Simulation summary

1. silver cadmium aluminum telluride (AgCd₂AlTe₄) (I4̄, no. 82): r2SCAN meta-GGA r2SCAN-calculated ε_inf 7.59